{"compound": "Cr2Mn3C2", "space_group": "No. 15", "method": "DFT (r2SCAN)", "plasma frequency [eV]": 1.99, "Fermi velocity v_F (rms) [×10⁵ m/s]": 2.23, "ρ·λ [×10⁻¹⁶ Ω m²]": 29.8, "minimum plasma energy ħω_p [eV]": 1.29, "largest principal value of ω_p [eV]": 2.45, "ρλ product along the best axis [×10⁻¹⁶ Ω m²]": 21.2}